Simulation summary

HfReSi (P-62m, #189), r2SCAN structure by PBEsol + Boltzmann transport with a constant relaxation time (remark: the same calculation in r2SCAN missed its lab check on Hall coefficients for a constant mean free path; so anisotropic that a polycrystal's value can lie far from the mean) => ordinary weak-field Hall coefficient at 295 K (negative if electron-like) (field along a) 7.80 ×10⁻¹⁰ m³/C, ordinary weak-field Hall coefficient at 295 K (negative if electron-like) (field along c) 26.3 ×10⁻¹⁰ m³/C, ordinary weak-field Hall coefficient at 295 K (negative if electron-like) (averaged over directions) 14.0 ×10⁻¹⁰ m³/C
B2 CuBe, r2SCAN structure by r2SCAN + Boltzmann transport with a constant mean free path (remark: this method missed its lab check) => ordinary weak-field Hall coefficient at 295 K (negative if electron-like) 0.452 ×10⁻¹⁰ m³/C
LuAgSn (P-62m, #189), r2SCAN structure by PBEsol + Boltzmann transport with a constant relaxation time (remark: the same calculation in r2SCAN missed its lab check on Hall coefficients for a constant mean free path; so anisotropic that a polycrystal's value can lie far from the mean) => ordinary weak-field Hall coefficient at 295 K (negative if electron-like) (field along a) -13.6 ×10⁻¹⁰ m³/C, ordinary weak-field Hall coefficient at 295 K (negative if electron-like) (field along c) 80.7 ×10⁻¹⁰ m³/C, ordinary weak-field Hall coefficient at 295 K (negative if electron-like) (averaged over directions) 17.8 ×10⁻¹⁰ m³/C
Nb3In (Pm-3n, #223), r2SCAN structure by HSE06 + Boltzmann transport with a constant mean free path (remark: the same calculation in r2SCAN missed its lab check; the lattice has imaginary phonons at 295 K in one or more functionals; the mean Hall coefficient's sign depends on the scattering that is assumed) => ordinary weak-field Hall coefficient at 295 K (negative if electron-like) -0.117 ×10⁻¹⁰ m³/C
Hf2S (P63/mmc), r2SCAN structure by PBEsol + Boltzmann transport with a constant relaxation time (remark: the same calculation in r2SCAN missed its lab check on Hall coefficients for a constant mean free path) => ordinary weak-field Hall coefficient at 295 K (negative if electron-like) (field along a) -14.4 ×10⁻¹⁰ m³/C, ordinary weak-field Hall coefficient at 295 K (negative if electron-like) (field along c) 0.373 ×10⁻¹⁰ m³/C, ordinary weak-field Hall coefficient at 295 K (negative if electron-like) (averaged over directions) -9.51 ×10⁻¹⁰ m³/C
ScPdGe (P-62m, #189), r2SCAN structure by r2SCAN + Boltzmann transport with a constant relaxation time (remark: this method missed its lab check on Hall coefficients for a constant mean free path) => ordinary weak-field Hall coefficient at 295 K (negative if electron-like) (field along a) 1.46 ×10⁻¹⁰ m³/C, ordinary weak-field Hall coefficient at 295 K (negative if electron-like) (field along c) 0.386 ×10⁻¹⁰ m³/C, ordinary weak-field Hall coefficient at 295 K (negative if electron-like) (averaged over directions) 1.10 ×10⁻¹⁰ m³/C
orthorhombic TiNiSi (Pnma), r2SCAN structure, axes b < a < c by LAK + Boltzmann transport with a constant mean free path (remark: the same calculation in r2SCAN missed its lab check) => ordinary weak-field Hall coefficient at 295 K (negative if electron-like) (field along a) -143 ×10⁻¹⁰ m³/C, ordinary weak-field Hall coefficient at 295 K (negative if electron-like) (field along b) 51.1 ×10⁻¹⁰ m³/C, ordinary weak-field Hall coefficient at 295 K (negative if electron-like) (field along c) 38.3 ×10⁻¹⁰ m³/C, ordinary weak-field Hall coefficient at 295 K (negative if electron-like) (averaged over directions) -17.9 ×10⁻¹⁰ m³/C
L10 PtZn (P4/mmm, #123), r2SCAN structure by LAK + Boltzmann transport with a constant relaxation time (remark: the same calculation in r2SCAN missed its lab check on Hall coefficients for a constant mean free path) => ordinary weak-field Hall coefficient at 295 K (negative if electron-like) (field along a) -0.178 ×10⁻¹⁰ m³/C, ordinary weak-field Hall coefficient at 295 K (negative if electron-like) (field along c) 1.58 ×10⁻¹⁰ m³/C, ordinary weak-field Hall coefficient at 295 K (negative if electron-like) (averaged over directions) 0.409 ×10⁻¹⁰ m³/C
YNiSn (Pnma, #62), r2SCAN structure, axes b < a < c by r2SCAN + Boltzmann transport with a constant relaxation time (remark: this method missed its lab check on Hall coefficients for a constant mean free path; so anisotropic that a polycrystal's value can lie far from the mean) => ordinary weak-field Hall coefficient at 295 K (negative if electron-like) (field along a) 7.47 ×10⁻¹⁰ m³/C, ordinary weak-field Hall coefficient at 295 K (negative if electron-like) (field along b) -0.483 ×10⁻¹⁰ m³/C, ordinary weak-field Hall coefficient at 295 K (negative if electron-like) (field along c) 4.09 ×10⁻¹⁰ m³/C, ordinary weak-field Hall coefficient at 295 K (negative if electron-like) (averaged over directions) 3.69 ×10⁻¹⁰ m³/C
CaCu5-type SrCu5, r2SCAN structure by LAK + Boltzmann transport with a constant relaxation time (remark: the same calculation in r2SCAN missed its lab check on Hall coefficients for a constant mean free path; a component's sign depends on the scattering that is assumed) => ordinary weak-field Hall coefficient at 295 K (negative if electron-like) (field along a) 0.379 ×10⁻¹⁰ m³/C, ordinary weak-field Hall coefficient at 295 K (negative if electron-like) (field along c) -2.81 ×10⁻¹⁰ m³/C, ordinary weak-field Hall coefficient at 295 K (negative if electron-like) (averaged over directions) -0.683 ×10⁻¹⁰ m³/C
KAu4Sn6 (Fddd, #70), r2SCAN structure, axes a < b < c by LAK + Boltzmann transport with a constant relaxation time (remark: the same calculation in r2SCAN missed its lab check on Hall coefficients for a constant mean free path; so anisotropic that a polycrystal's value can lie far from the mean) => ordinary weak-field Hall coefficient at 295 K (negative if electron-like) (field along a) 9.15 ×10⁻¹⁰ m³/C, ordinary weak-field Hall coefficient at 295 K (negative if electron-like) (field along b) 9.70 ×10⁻¹⁰ m³/C, ordinary weak-field Hall coefficient at 295 K (negative if electron-like) (field along c) 1.52 ×10⁻¹⁰ m³/C, ordinary weak-field Hall coefficient at 295 K (negative if electron-like) (averaged over directions) 6.79 ×10⁻¹⁰ m³/C
Zr5Sn4 (P63/mcm), r2SCAN structure by PBEsol + Boltzmann transport with a constant relaxation time (remark: the same calculation in r2SCAN missed its lab check on Hall coefficients for a constant mean free path; so anisotropic that a polycrystal's value can lie far from the mean) => ordinary weak-field Hall coefficient at 295 K (negative if electron-like) (field along a) -0.228 ×10⁻¹⁰ m³/C, ordinary weak-field Hall coefficient at 295 K (negative if electron-like) (field along c) 9.59 ×10⁻¹⁰ m³/C, ordinary weak-field Hall coefficient at 295 K (negative if electron-like) (averaged over directions) 3.04 ×10⁻¹⁰ m³/C
D022-TiGa3 (I4/mmm), r2SCAN structure by r2SCAN + SOC + Boltzmann transport with a constant relaxation time (remark: the same calculation in r2SCAN missed its lab check on Hall coefficients for a constant mean free path; a component's sign depends on the scattering that is assumed) => ordinary weak-field Hall coefficient at 295 K (negative if electron-like) (field along a) -0.598 ×10⁻¹⁰ m³/C, ordinary weak-field Hall coefficient at 295 K (negative if electron-like) (field along c) 1.06 ×10⁻¹⁰ m³/C, ordinary weak-field Hall coefficient at 295 K (negative if electron-like) (averaged over directions) -0.046 ×10⁻¹⁰ m³/C
V3Ga2N (P4_132, #213), r2SCAN structure by r2SCAN + SOC + Boltzmann transport with a constant relaxation time (remark: the same calculation in r2SCAN missed its lab check on Hall coefficients for a constant mean free path; a lower, magnetic state may exist; the mean Hall coefficient's sign depends on the scattering that is assumed) => ordinary weak-field Hall coefficient at 295 K (negative if electron-like) -9.94 ×10⁻¹⁰ m³/C
Pt5TlSi (P4/mmm, #123), r2SCAN structure by r2SCAN + Boltzmann transport with a constant mean free path (remark: this method missed its lab check) => ordinary weak-field Hall coefficient at 295 K (negative if electron-like) (field along a) 6.43 ×10⁻¹⁰ m³/C, ordinary weak-field Hall coefficient at 295 K (negative if electron-like) (field along c) 2.38 ×10⁻¹⁰ m³/C, ordinary weak-field Hall coefficient at 295 K (negative if electron-like) (averaged over directions) 5.08 ×10⁻¹⁰ m³/C
LuNiAl4 (Cmcm, #63), r2SCAN structure, axes a < c < b by HSE06 + Boltzmann transport with a constant mean free path (remark: the same calculation in r2SCAN missed its lab check; so anisotropic that a polycrystal's value can lie far from the mean) => ordinary weak-field Hall coefficient at 295 K (negative if electron-like) (field along a) 2.33 ×10⁻¹⁰ m³/C, ordinary weak-field Hall coefficient at 295 K (negative if electron-like) (field along b) 1.73 ×10⁻¹⁰ m³/C, ordinary weak-field Hall coefficient at 295 K (negative if electron-like) (field along c) 1.82 ×10⁻¹⁰ m³/C, ordinary weak-field Hall coefficient at 295 K (negative if electron-like) (averaged over directions) 1.96 ×10⁻¹⁰ m³/C
orthorhombic Ni2Si, r2SCAN structure, axes b < a < c by PBEsol + Boltzmann transport with a constant relaxation time (remark: the same calculation in r2SCAN missed its lab check on Hall coefficients for a constant mean free path; the mean Hall coefficient's sign depends on the scattering that is assumed) => ordinary weak-field Hall coefficient at 295 K (negative if electron-like) (field along a) 0.609 ×10⁻¹⁰ m³/C, ordinary weak-field Hall coefficient at 295 K (negative if electron-like) (field along b) -2.31 ×10⁻¹⁰ m³/C, ordinary weak-field Hall coefficient at 295 K (negative if electron-like) (field along c) 2.85 ×10⁻¹⁰ m³/C, ordinary weak-field Hall coefficient at 295 K (negative if electron-like) (averaged over directions) 0.383 ×10⁻¹⁰ m³/C
LuSi (Cmcm, #63), r2SCAN structure, axes c < a < b by PBEsol + Boltzmann transport with a constant mean free path (remark: the same calculation in r2SCAN missed its lab check; so anisotropic that a polycrystal's value can lie far from the mean) => ordinary weak-field Hall coefficient at 295 K (negative if electron-like) (field along a) 0.228 ×10⁻¹⁰ m³/C, ordinary weak-field Hall coefficient at 295 K (negative if electron-like) (field along b) 0.212 ×10⁻¹⁰ m³/C, ordinary weak-field Hall coefficient at 295 K (negative if electron-like) (field along c) 0.271 ×10⁻¹⁰ m³/C, ordinary weak-field Hall coefficient at 295 K (negative if electron-like) (averaged over directions) 0.237 ×10⁻¹⁰ m³/C
LaRhIn2 (Cmcm, #63), r2SCAN structure, axes a < c < b by r2SCAN + SOC + Boltzmann transport with a constant mean free path (remark: the same calculation in r2SCAN missed its lab check) => ordinary weak-field Hall coefficient at 295 K (negative if electron-like) (field along a) -3.30 ×10⁻¹⁰ m³/C, ordinary weak-field Hall coefficient at 295 K (negative if electron-like) (field along b) 5.08 ×10⁻¹⁰ m³/C, ordinary weak-field Hall coefficient at 295 K (negative if electron-like) (field along c) 1.75 ×10⁻¹⁰ m³/C, ordinary weak-field Hall coefficient at 295 K (negative if electron-like) (averaged over directions) 1.18 ×10⁻¹⁰ m³/C
Lu4B3C4 (P-1, #2), r2SCAN structure, axes a < b < c by PBEsol + Boltzmann transport with a constant mean free path (remark: the same calculation in r2SCAN missed its lab check; the mean Hall coefficient's sign depends on the scattering that is assumed; so anisotropic that a polycrystal's value can lie far from the mean) => ordinary weak-field Hall coefficient at 295 K (negative if electron-like) (averaged over directions) 1.63 ×10⁻¹⁰ m³/C
SrAu3Al2 (Pnma, #62), r2SCAN structure, axes b < c < a by HSE06 + Boltzmann transport with a constant relaxation time (remark: the same calculation in r2SCAN missed its lab check on Hall coefficients for a constant mean free path; a component's sign depends on the scattering that is assumed) => ordinary weak-field Hall coefficient at 295 K (negative if electron-like) (field along a) 1.48 ×10⁻¹⁰ m³/C, ordinary weak-field Hall coefficient at 295 K (negative if electron-like) (field along b) -4.49 ×10⁻¹⁰ m³/C, ordinary weak-field Hall coefficient at 295 K (negative if electron-like) (field along c) -2.75 ×10⁻¹⁰ m³/C, ordinary weak-field Hall coefficient at 295 K (negative if electron-like) (averaged over directions) -1.92 ×10⁻¹⁰ m³/C
Y2Rh3Ge (R-3m, #166), r2SCAN structure by HSE06 + Boltzmann transport with a constant relaxation time (remark: the same calculation in r2SCAN missed its lab check on Hall coefficients for a constant mean free path; so anisotropic that a polycrystal's value can lie far from the mean) => ordinary weak-field Hall coefficient at 295 K (negative if electron-like) (field along a) -1.10 ×10⁻¹⁰ m³/C, ordinary weak-field Hall coefficient at 295 K (negative if electron-like) (field along c) 4.00 ×10⁻¹⁰ m³/C, ordinary weak-field Hall coefficient at 295 K (negative if electron-like) (averaged over directions) 0.600 ×10⁻¹⁰ m³/C
TaNiB2 (Pnma, #62), r2SCAN structure, axes b < a < c by HSE06 + Boltzmann transport with a constant mean free path (remark: the same calculation in r2SCAN missed its lab check; a component's sign depends on the scattering that is assumed; so anisotropic that a polycrystal's value can lie far from the mean) => ordinary weak-field Hall coefficient at 295 K (negative if electron-like) (field along a) 8.98 ×10⁻¹⁰ m³/C, ordinary weak-field Hall coefficient at 295 K (negative if electron-like) (field along b) 11.8 ×10⁻¹⁰ m³/C, ordinary weak-field Hall coefficient at 295 K (negative if electron-like) (field along c) 0.524 ×10⁻¹⁰ m³/C, ordinary weak-field Hall coefficient at 295 K (negative if electron-like) (averaged over directions) 7.11 ×10⁻¹⁰ m³/C
Zr2Ga (I4/mcm, #140), r2SCAN structure by r2SCAN + SOC + Boltzmann transport with a constant relaxation time (remark: the same calculation in r2SCAN missed its lab check on Hall coefficients for a constant mean free path) => ordinary weak-field Hall coefficient at 295 K (negative if electron-like) (field along a) 1.07 ×10⁻¹⁰ m³/C, ordinary weak-field Hall coefficient at 295 K (negative if electron-like) (field along c) 4.04 ×10⁻¹⁰ m³/C, ordinary weak-field Hall coefficient at 295 K (negative if electron-like) (averaged over directions) 2.06 ×10⁻¹⁰ m³/C
ZrGe2 (Cmcm, #63), r2SCAN structure, axes c < a < b by LAK + Boltzmann transport with a constant relaxation time (remark: the same calculation in r2SCAN missed its lab check on Hall coefficients for a constant mean free path; so anisotropic that a polycrystal's value can lie far from the mean) => ordinary weak-field Hall coefficient at 295 K (negative if electron-like) (field along a) -25.9 ×10⁻¹⁰ m³/C, ordinary weak-field Hall coefficient at 295 K (negative if electron-like) (field along b) -3.04 ×10⁻¹⁰ m³/C, ordinary weak-field Hall coefficient at 295 K (negative if electron-like) (field along c) -30.6 ×10⁻¹⁰ m³/C, ordinary weak-field Hall coefficient at 295 K (negative if electron-like) (averaged over directions) -19.8 ×10⁻¹⁰ m³/C
D022 TaPd3 (I4/mmm), r2SCAN structure by r2SCAN + SOC + Boltzmann transport with a constant relaxation time (remark: the same calculation in r2SCAN missed its lab check on Hall coefficients for a constant mean free path) => ordinary weak-field Hall coefficient at 295 K (negative if electron-like) (field along a) 1.70 ×10⁻¹⁰ m³/C, ordinary weak-field Hall coefficient at 295 K (negative if electron-like) (field along c) 3.77 ×10⁻¹⁰ m³/C, ordinary weak-field Hall coefficient at 295 K (negative if electron-like) (averaged over directions) 2.39 ×10⁻¹⁰ m³/C
CsCl-type LaAg, r2SCAN structure by r2SCAN + Boltzmann transport with a constant relaxation time (remark: this method missed its lab check on Hall coefficients for a constant mean free path; the lattice has imaginary phonons at 295 K in one or more functionals) => ordinary weak-field Hall coefficient at 295 K (negative if electron-like) 1.31 ×10⁻¹⁰ m³/C
La3Sn5 (Cmcm, #63), r2SCAN structure, axes b < a < c by PBEsol + Boltzmann transport with a constant relaxation time (remark: the same calculation in r2SCAN missed its lab check on Hall coefficients for a constant mean free path) => ordinary weak-field Hall coefficient at 295 K (negative if electron-like) (field along a) -7.63 ×10⁻¹⁰ m³/C, ordinary weak-field Hall coefficient at 295 K (negative if electron-like) (field along b) -11.5 ×10⁻¹⁰ m³/C, ordinary weak-field Hall coefficient at 295 K (negative if electron-like) (field along c) -4.86 ×10⁻¹⁰ m³/C, ordinary weak-field Hall coefficient at 295 K (negative if electron-like) (averaged over directions) -8.00 ×10⁻¹⁰ m³/C
potarite (PdHg) (P4/mmm), r2SCAN structure by r2SCAN + SOC + Boltzmann transport with a constant relaxation time (remark: the same calculation in r2SCAN missed its lab check on Hall coefficients for a constant mean free path) => ordinary weak-field Hall coefficient at 295 K (negative if electron-like) (field along a) -0.507 ×10⁻¹⁰ m³/C, ordinary weak-field Hall coefficient at 295 K (negative if electron-like) (field along c) 0.884 ×10⁻¹⁰ m³/C, ordinary weak-field Hall coefficient at 295 K (negative if electron-like) (averaged over directions) -0.043 ×10⁻¹⁰ m³/C
NiAs-type RhTe by PBEsol + Boltzmann transport with electron-phonon scattering (remark: the same calculation in r2SCAN missed its lab check on Hall coefficients for a constant mean free path) => ordinary weak-field Hall coefficient at 295 K (negative if electron-like) (field along a) 0.585 ×10⁻¹⁰ m³/C, ordinary weak-field Hall coefficient at 295 K (negative if electron-like) (field along c) -0.580 ×10⁻¹⁰ m³/C, ordinary weak-field Hall coefficient at 295 K (negative if electron-like) (averaged over directions) 0.197 ×10⁻¹⁰ m³/C, phonon-limited Hall mobility at 295 K (from the means over directions) 0.94 cm²/(V s)
Lu8Te (P-62m, #189), r2SCAN structure by r2SCAN + Boltzmann transport with a constant mean free path (remark: this method missed its lab check; a component's sign depends on the scattering that is assumed; so anisotropic that a polycrystal's value can lie far from the mean) => ordinary weak-field Hall coefficient at 295 K (negative if electron-like) (field along a) -4.04 ×10⁻¹⁰ m³/C, ordinary weak-field Hall coefficient at 295 K (negative if electron-like) (field along c) 1.51 ×10⁻¹⁰ m³/C, ordinary weak-field Hall coefficient at 295 K (negative if electron-like) (averaged over directions) -2.19 ×10⁻¹⁰ m³/C
CaIn (I4/mmm), r2SCAN structure by r2SCAN + SOC + Boltzmann transport with a constant mean free path (remark: the same calculation in r2SCAN missed its lab check; a component's sign depends on the scattering that is assumed; so anisotropic that a polycrystal's value can lie far from the mean) => ordinary weak-field Hall coefficient at 295 K (negative if electron-like) (field along a) 2.73 ×10⁻¹⁰ m³/C, ordinary weak-field Hall coefficient at 295 K (negative if electron-like) (field along c) -0.960 ×10⁻¹⁰ m³/C, ordinary weak-field Hall coefficient at 295 K (negative if electron-like) (averaged over directions) 1.50 ×10⁻¹⁰ m³/C